Computed values

[r²SCAN+rVV10] Mo_5 on clean monoclinic HfO2(-111), most stable three-dimensional or standing geometry: minimum Mo–Mo distance within the cluster = 2.25 Å, distance to the nearest surface O atom = 2.10 Å, Q_Bader of the cluster = 0.86 e, μ_spin(cluster), Hirshfeld = 0.1 Bohr magnetons, energy to detach the cluster from the support with its shape held frozen (positive if bound) = 7.74 eV